Relaxed structures from a DFT study of interstitial Ni at the As core of the perfect 60° dislocation in GaAs (F-43m)

They can include metastable forms and reference structures, such as a clean host or a free molecule. Learned potentials proposed many of the starting structures, and made any amorphous part.

The defect in the dipole's cell (As288Ga288Ni), relaxed in r2SCAN:
577
Lattice="18.9511 -19.7375 -0.8986 22.6495 19.7375 0.508 0 0 16.0337" pbc="T T T"
As 24.828 -0.433 -0.226
As 23.019 -3.708 0.017
Ga 18.341 -2.879 0.006
Ga 25.324 -2.87 0.018
Ga 23.184 -6.172 0.145
As 16.103 -3.751 0.097
As 20.645 -16.862 0.207
Ga 23.025 -16.028 0.202
As 23.191 -13.56 0.235
As 25.608 -10.274 0.233
Ga 20.93 -9.453 0.224
As 20.878 -6.992 0.167
As 27.959 -6.92 0.21
Ga 16.269 -6.194 0.229
As 30.337 -3.434 0.191
As 11.183 -0.727 0.241
Ga 16.126 -16.038 0.267
As 16.279 -13.584 0.326
Ga 25.554 -12.765 0.253
Ga 18.583 -12.742 0.265
As 18.627 -10.286 0.268
Ga 27.954 -9.44 0.273
Ga 30.3 -5.991 0.274
Ga 14.072 -9.482 0.389
As 14.015 -7.06 0.396
Ga 11.646 -3.098 0.403
As 11.787 -10.286 0.514
Ga 32.875 -2.737 0.495
Ga 9.471 -6.38 0.621
As 7.157 -7.056 0.722
As 9.453 -4 0.741
As 40.42 -0.438 0.663
As 33.501 -0.317 0.739
Ga 35.911 0.446 0.693
As 36.462 2.868 0.837
Ga 5.145 -2.865 0.865
As 5.6 -0.436 1.02
Ga 1.19 0.442 1.047
Ga 7.974 0.351 1.042
Ga 32.14 3.972 1.008
Ga 34.447 7.046 0.962
As 8.797 2.736 1.126
As 29.904 3.114 1.143
As 32.133 6.361 1.06
Ga 27.563 7.075 1.239
Ga 29.813 10.276 1.162
Ga 11.345 3.436 1.284
As 11.314 5.996 1.256
Ga 13.651 6.924 1.331
As 13.657 9.446 1.277
As 27.521 9.494 1.256
Ga 22.973 10.28 1.35
Ga 25.324 13.585 1.336
Ga 25.447 3.743 1.412
As 18.409 6.155 1.411
As 25.315 6.188 1.353
Ga 20.715 6.984 1.404
As 20.669 9.444 1.376
Ga 16.002 10.273 1.35
As 23.022 12.736 1.378
As 16.062 12.761 1.355
Ga 18.422 13.557 1.396
As 25.483 16.036 1.412
As 16.261 2.84 1.474
As 23.214 2.861 1.506
Ga 18.563 3.689 1.496
As 18.617 16.021 1.457
Ga 20.991 16.863 1.464
As 14.455 -0.53 1.581
Ga 16.692 0.389 1.672
Ga 23.625 0.422 1.735
As 21.371 -0.44 1.754
As 28.276 -0.356 1.774
As 19.524 -3.716 2.031
Ga 21.799 -2.881 1.991
As 26.606 -3.656 2.067
Ga 14.93 -2.929 2.082
Ga 28.95 -2.769 2.123
Ga 30.269 0.908 2.067
Ga 19.538 -16.024 2.221
Ga 22.042 -12.735 2.24
As 22.095 -10.269 2.23
Ga 24.425 -9.453 2.227
As 17.424 -7.014 2.231
As 24.391 -6.976 2.165
Ga 19.702 -6.171 2.163
Ga 26.718 -6.136 2.189
As 17.202 -16.885 2.258
As 19.712 -13.565 2.262
Ga 15.185 -12.732 2.345
As 29.119 -10.317 2.297
Ga 17.487 -9.46 2.277
As 31.476 -6.886 2.31
As 15.204 -10.299 2.375
Ga 12.875 -6.261 2.421
As 12.747 -3.847 2.419
Ga 10.641 -9.514 2.541
Ga 33.853 -6.121 2.455
As 34.013 -3.636 2.506
Ni 11.055 -0.566 2.485
As 10.615 -7.114 2.602
Ga 36.449 -2.862 2.569
Ga 6.066 -6.213 2.748
As 36.967 -0.431 2.686
Ga 39.349 0.42 2.676
As 6.141 -3.785 2.843
Ga 8.436 -3.083 2.774
Ga 32.57 0.733 2.787
Ga 35.465 3.791 2.862
As 35.542 6.212 2.943
As 8.894 -0.697 2.995
As 2.263 -0.416 3.046
As 33.173 3.087 2.98
Ga 4.644 0.433 3.079
As 5.205 2.861 3.103
Ga 7.654 3.62 3.131
Ga 30.999 7.119 3.088
As 30.967 9.521 3.145
Ga 28.762 3.908 3.165
As 7.761 6.113 3.163
As 28.72 6.315 3.226
Ga 10.14 6.891 3.237
As 12.692 2.736 3.331
As 24.112 9.455 3.347
Ga 12.488 10.321 3.261
Ga 26.392 10.304 3.276
As 26.419 12.737 3.324
As 26.6 2.916 3.423
Ga 15.006 3.663 3.434
As 14.89 6.143 3.359
As 21.885 6.161 3.414
Ga 17.216 6.979 3.401
Ga 24.163 7.007 3.361
As 17.184 9.453 3.363
Ga 19.512 10.269 3.381
As 19.571 12.733 3.398
Ga 21.9 13.565 3.393
Ga 24.427 16.889 3.438
Ga 13.231 0.295 3.507
As 19.771 2.859 3.526
Ga 22.044 3.705 3.495
As 22.092 16.022 3.458
As 17.911 -0.444 3.728
Ga 20.169 0.411 3.717
Ga 27.046 0.5 3.726
As 24.827 -0.432 3.783
As 23.019 -3.708 4.026
Ga 18.34 -2.879 4.014
Ga 25.324 -2.869 4.027
As 16.105 -3.755 4.101
As 20.646 -16.861 4.216
Ga 23.028 -16.027 4.211
As 23.192 -13.559 4.243
As 25.609 -10.274 4.241
Ga 20.93 -9.453 4.232
As 20.877 -6.992 4.175
As 27.959 -6.92 4.218
Ga 16.272 -6.196 4.236
Ga 23.183 -6.171 4.153
As 30.337 -3.434 4.199
Ga 16.125 -16.037 4.275
As 16.279 -13.583 4.335
Ga 25.555 -12.766 4.261
Ga 18.582 -12.741 4.273
As 18.626 -10.285 4.276
Ga 27.954 -9.439 4.282
Ga 30.3 -5.991 4.283
Ga 14.074 -9.486 4.394
As 14.019 -7.066 4.402
As 11.787 -10.286 4.52
Ga 11.669 -2.992 4.463
Ga 32.875 -2.737 4.503
Ga 9.479 -6.334 4.629
As 7.169 -7.037 4.729
As 9.476 -3.944 4.742
As 11.288 -0.611 4.676
As 40.422 -0.437 4.671
As 33.5 -0.316 4.747
Ga 35.911 0.447 4.701
As 36.462 2.869 4.846
Ga 5.172 -2.852 4.877
Ga 32.14 3.972 5.016
Ga 34.446 7.046 4.969
As 5.745 -0.443 5.068
Ga 8.207 0.335 5.072
Ga 1.193 0.44 5.055
As 8.838 2.756 5.144
As 32.133 6.36 5.068
As 29.903 3.114 5.151
Ga 27.566 7.081 5.248
Ga 29.82 10.291 5.171
Ga 11.367 3.468 5.287
As 11.32 6.014 5.264
Ga 13.656 6.931 5.34
As 13.659 9.451 5.287
As 27.527 9.502 5.264
Ga 25.332 13.59 5.346
Ga 25.449 3.746 5.421
As 18.411 6.158 5.419
As 25.318 6.191 5.361
Ga 20.716 6.986 5.413
As 20.671 9.447 5.385
Ga 16.004 10.275 5.359
Ga 22.976 10.283 5.359
As 23.028 12.739 5.387
As 16.063 12.763 5.364
Ga 18.424 13.558 5.406
As 25.504 16.042 5.424
As 16.265 2.84 5.479
As 23.215 2.862 5.515
Ga 18.564 3.693 5.506
As 18.618 16.022 5.466
Ga 20.993 16.863 5.473
As 14.502 -0.535 5.596
Ga 16.722 0.395 5.704
Ga 23.625 0.423 5.744
As 21.37 -0.439 5.766
As 28.276 -0.356 5.782
As 19.524 -3.716 6.039
Ga 21.799 -2.88 6
As 26.606 -3.656 6.075
Ga 14.942 -2.941 6.094
Ga 28.95 -2.769 6.131
Ga 30.269 0.908 6.073
Ga 19.538 -16.022 6.227
Ga 22.042 -12.734 6.248
As 22.096 -10.268 6.238
Ga 24.425 -9.453 6.235
As 17.425 -7.014 6.24
As 24.391 -6.976 6.173
Ga 19.702 -6.171 6.171
Ga 26.717 -6.136 6.198
As 17.202 -16.885 6.265
As 19.712 -13.564 6.27
As 29.119 -10.315 6.306
Ga 17.487 -9.46 6.286
As 31.476 -6.885 6.318
Ga 15.185 -12.731 6.353
As 15.204 -10.298 6.384
Ga 12.886 -6.289 6.434
As 12.769 -3.886 6.424
Ga 10.639 -9.513 6.544
Ga 33.853 -6.12 6.463
As 34.012 -3.635 6.514
As 10.615 -7.114 6.603
Ga 36.448 -2.861 6.577
As 36.966 -0.431 6.694
Ga 39.349 0.42 6.683
Ga 6.075 -6.206 6.759
Ga 8.457 -3.096 6.801
Ga 32.569 0.733 6.794
As 6.155 -3.776 6.859
Ga 35.464 3.791 6.869
As 2.277 -0.416 7.046
As 33.173 3.088 6.988
As 35.542 6.213 6.951
As 9.047 -0.731 7.13
Ga 4.663 0.43 7.063
As 5.209 2.861 7.109
Ga 7.657 3.619 7.142
Ga 30.998 7.119 7.095
Ga 28.763 3.908 7.173
As 7.762 6.112 7.171
As 28.72 6.315 7.234
Ga 10.14 6.894 7.247
As 30.966 9.52 7.152
As 12.671 2.708 7.326
Ga 12.488 10.322 7.27
Ga 26.396 10.308 7.285
As 26.426 12.743 7.334
Ga 13.138 0.236 7.442
As 26.6 2.916 7.431
Ga 14.994 3.636 7.438
As 14.881 6.123 7.367
As 21.886 6.162 7.422
Ga 17.209 6.968 7.409
Ga 24.164 7.01 7.37
As 17.18 9.445 7.372
As 24.115 9.458 7.355
Ga 19.51 10.265 7.389
As 19.571 12.73 7.406
Ga 21.901 13.565 7.401
Ga 24.432 16.889 7.443
As 19.773 2.86 7.535
Ga 22.045 3.707 7.504
As 22.096 16.022 7.466
Ga 20.177 0.414 7.736
Ga 27.047 0.5 7.734
As 17.923 -0.446 7.753
As 24.828 -0.432 7.792
As 23.02 -3.707 8.034
Ga 18.347 -2.883 8.026
Ga 25.324 -2.869 8.035
As 16.111 -3.756 8.116
As 20.647 -16.86 8.222
Ga 23.028 -16.027 8.216
As 25.608 -10.274 8.249
Ga 20.93 -9.452 8.24
As 20.878 -6.991 8.183
As 27.959 -6.919 8.227
Ga 16.275 -6.197 8.247
Ga 23.184 -6.17 8.161
As 30.336 -3.434 8.207
Ga 16.124 -16.037 8.281
As 16.279 -13.585 8.341
As 23.191 -13.559 8.25
Ga 25.555 -12.766 8.268
Ga 18.582 -12.74 8.281
As 18.627 -10.285 8.284
Ga 27.954 -9.439 8.291
Ga 30.3 -5.991 8.291
Ga 14.076 -9.491 8.408
As 14.024 -7.073 8.419
Ga 11.655 -3.033 8.434
As 11.14 -0.657 8.428
As 11.786 -10.284 8.526
Ga 32.873 -2.737 8.511
Ga 9.477 -6.37 8.639
As 7.163 -7.049 8.739
As 40.425 -0.437 8.675
Ga 35.907 0.447 8.707
As 9.473 -3.988 8.761
As 33.497 -0.316 8.754
Ga 5.169 -2.857 8.89
As 36.461 2.869 8.853
Ga 32.14 3.972 9.024
Ga 34.446 7.047 8.976
As 5.708 -0.439 9.082
Ga 8.133 0.34 9.108
Ga 1.198 0.441 9.054
As 32.133 6.361 9.076
As 8.824 2.749 9.158
As 29.904 3.113 9.16
Ga 29.816 10.282 9.18
Ga 11.36 3.451 9.29
As 11.316 6.003 9.272
Ga 13.653 6.923 9.347
Ga 27.564 7.078 9.257
As 13.658 9.445 9.295
As 27.524 9.497 9.273
Ga 25.449 3.745 9.43
As 18.407 6.152 9.427
As 25.317 6.19 9.37
Ga 20.713 6.983 9.421
As 20.67 9.444 9.393
Ga 16.002 10.272 9.367
Ga 22.975 10.282 9.367
As 23.027 12.738 9.395
As 16.062 12.761 9.372
Ga 18.423 13.557 9.413
Ga 25.332 13.589 9.355
As 25.501 16.041 9.433
As 16.256 2.833 9.487
As 23.215 2.861 9.524
Ga 18.558 3.686 9.513
As 18.618 16.021 9.473
Ga 20.993 16.864 9.479
As 14.449 -0.547 9.576
Ga 16.677 0.384 9.697
As 21.377 -0.44 9.778
As 28.277 -0.356 9.791
Ga 23.629 0.423 9.756
Ga 21.803 -2.882 10.011
As 19.529 -3.719 10.051
As 26.607 -3.656 10.084
Ga 14.936 -2.931 10.1
Ga 28.95 -2.769 10.14
Ga 30.27 0.908 10.084
Ga 19.536 -16.021 10.233
As 22.095 -10.267 10.246
Ga 24.424 -9.451 10.242
As 24.391 -6.975 10.181
Ga 19.705 -6.173 10.182
Ga 26.718 -6.136 10.206
As 17.2 -16.885 10.272
As 19.711 -13.563 10.277
Ga 22.04 -12.732 10.254
As 29.119 -10.318 10.314
Ga 17.488 -9.461 10.295
As 17.428 -7.015 10.251
As 31.475 -6.887 10.326
Ga 15.187 -12.738 10.362
As 15.208 -10.307 10.393
Ga 12.875 -6.272 10.433
As 12.755 -3.86 10.422
Ga 33.852 -6.122 10.471
As 34.011 -3.636 10.521
Ga 10.642 -9.521 10.556
As 10.615 -7.123 10.617
Ga 36.446 -2.862 10.583
As 36.962 -0.431 10.698
Ga 39.342 0.422 10.683
Ga 6.074 -6.208 10.768
Ga 8.461 -3.098 10.809
Ga 32.57 0.733 10.804
As 6.157 -3.776 10.869
Ga 35.465 3.791 10.877
As 33.173 3.087 10.996
As 35.542 6.212 10.958
As 9.045 -0.73 11.13
As 2.261 -0.415 11.055
Ga 4.639 0.438 11.079
As 5.202 2.865 11.119
Ga 30.999 7.117 11.104
Ga 7.651 3.623 11.155
Ga 28.763 3.907 11.182
As 7.76 6.114 11.18
As 28.72 6.313 11.243
As 30.967 9.518 11.161
As 12.669 2.702 11.334
Ga 10.139 6.89 11.255
Ga 12.487 10.319 11.278
Ga 26.395 10.307 11.293
As 26.425 12.742 11.342
As 26.601 2.915 11.44
Ga 14.99 3.635 11.447
As 14.879 6.122 11.375
As 21.884 6.16 11.43
Ga 17.207 6.966 11.417
Ga 24.163 7.008 11.378
As 17.179 9.443 11.38
As 24.114 9.457 11.364
Ga 19.508 10.263 11.397
As 19.569 12.729 11.414
Ga 21.899 13.563 11.409
Ga 13.147 0.231 11.458
As 19.769 2.858 11.542
Ga 22.042 3.705 11.512
As 22.091 16.021 11.473
Ga 24.426 16.889 11.45
As 17.906 -0.448 11.744
Ga 20.165 0.411 11.737
Ga 27.049 0.5 11.744
As 24.831 -0.433 11.802
As 23.021 -3.709 12.044
Ga 18.342 -2.882 12.031
Ga 25.326 -2.87 12.045
As 16.105 -3.754 12.12
As 20.64 -16.86 12.228
Ga 23.02 -16.019 12.224
As 20.879 -6.993 12.194
As 27.959 -6.92 12.235
Ga 23.185 -6.172 12.171
As 30.337 -3.434 12.216
Ga 16.126 -16.039 12.292
As 23.189 -13.554 12.258
Ga 25.552 -12.759 12.275
Ga 18.583 -12.742 12.291
As 18.627 -10.286 12.295
As 25.607 -10.27 12.256
Ga 20.931 -9.454 12.25
Ga 27.954 -9.44 12.299
Ga 16.273 -6.196 12.254
Ga 30.3 -5.991 12.299
As 16.279 -13.586 12.353
Ga 14.076 -9.493 12.409
As 14.022 -7.074 12.411
Ga 11.646 -3.028 12.445
As 11.139 -0.651 12.425
As 11.788 -10.291 12.536
Ga 32.875 -2.737 12.52
Ga 9.475 -6.371 12.649
As 7.162 -7.051 12.748
As 40.406 -0.438 12.679
Ga 35.912 0.447 12.717
As 9.468 -3.988 12.773
As 33.501 -0.316 12.764
Ga 5.16 -2.858 12.895
As 36.462 2.869 12.862
Ga 32.14 3.971 13.033
Ga 34.447 7.042 12.985
As 5.687 -0.439 13.087
Ga 8.116 0.329 13.101
Ga 1.168 0.445 13.052
As 32.134 6.359 13.084
As 8.815 2.742 13.166
As 29.904 3.112 13.168
Ga 29.816 10.28 13.188
Ga 11.349 3.448 13.292
As 11.315 6.001 13.281
Ga 27.564 7.076 13.264
As 13.657 9.444 13.303
As 27.523 9.496 13.281
Ga 25.448 3.744 13.438
As 18.406 6.152 13.435
As 25.316 6.189 13.378
Ga 13.651 6.922 13.355
Ga 20.712 6.982 13.429
As 20.669 9.443 13.401
Ga 16.001 10.271 13.375
Ga 22.973 10.28 13.375
As 23.025 12.737 13.403
As 16.061 12.759 13.38
Ga 18.421 13.556 13.421
Ga 25.329 13.587 13.362
As 25.494 16.038 13.439
As 16.255 2.833 13.495
As 23.214 2.861 13.531
Ga 18.557 3.686 13.521
As 18.613 16.02 13.48
Ga 20.986 16.862 13.485
As 14.451 -0.543 13.588
Ga 16.683 0.384 13.698
As 21.371 -0.441 13.78
As 28.278 -0.357 13.8
Ga 23.625 0.422 13.761
Ga 21.799 -2.882 14.017
As 19.524 -3.717 14.057
As 26.608 -3.657 14.093
Ga 14.938 -2.932 14.108
Ga 28.951 -2.77 14.149
Ga 30.271 0.907 14.092
Ga 19.538 -16.024 14.244
As 24.392 -6.977 14.191
Ga 19.702 -6.172 14.189
Ga 26.718 -6.137 14.215
As 17.202 -16.886 14.283
As 19.712 -13.566 14.287
Ga 22.042 -12.734 14.266
As 22.096 -10.269 14.256
As 29.119 -10.319 14.322
Ga 17.486 -9.46 14.304
Ga 24.425 -9.453 14.253
As 17.424 -7.013 14.259
As 31.475 -6.886 14.334
Ga 15.185 -12.732 14.372
As 15.203 -10.298 14.403
Ga 12.88 -6.293 14.43
As 12.765 -3.886 14.41
Ga 33.852 -6.121 14.48
As 34.012 -3.636 14.53
Ga 10.641 -9.525 14.563
As 10.616 -7.128 14.623
Ga 36.448 -2.862 14.593
As 36.966 -0.431 14.711
Ga 39.348 0.42 14.701
Ga 6.071 -6.212 14.776
Ga 8.447 -3.098 14.815
Ga 32.572 0.733 14.812
As 6.146 -3.781 14.874
Ga 35.465 3.791 14.887
As 2.223 -0.415 15.05
As 33.174 3.088 15.006
As 35.542 6.213 14.969
As 8.983 -0.72 15.143
Ga 4.579 0.448 15.056
As 5.194 2.865 15.121
Ga 30.998 7.115 15.112
Ga 7.645 3.633 15.159
Ga 28.762 3.906 15.19
As 7.756 6.121 15.183
As 30.966 9.515 15.169
As 12.671 2.729 15.348
As 28.719 6.312 15.251
Ga 10.138 6.888 15.264
Ga 12.487 10.32 15.286
Ga 26.393 10.305 15.301
As 26.422 12.74 15.35
As 26.6 2.914 15.448
As 14.882 6.128 15.384
As 21.885 6.161 15.438
Ga 17.21 6.969 15.426
Ga 24.163 7.007 15.386
As 17.18 9.445 15.388
As 24.113 9.456 15.372
Ga 19.509 10.264 15.406
As 19.568 12.729 15.422
Ga 21.896 13.562 15.417
Ga 13.211 0.295 15.485
As 19.77 2.859 15.55
Ga 15.002 3.645 15.46
Ga 22.043 3.705 15.519
As 22.084 16.02 15.48
Ga 24.416 16.886 15.455
As 17.91 -0.445 15.749
Ga 20.168 0.413 15.742
Ga 27.047 0.499 15.751
